Calculated properties

ordered Cs₀.₅Rb₀.₅C (space group Pnma) by r²SCAN → elastic constant (C11) 22.3 GPa, elastic constant (C12) 11.8 GPa, elastic constant (C13) 12.8 GPa, elastic constant (C22) 31.3 GPa, elastic constant (C23) 15.6 GPa, elastic constant (C33) 29.0 GPa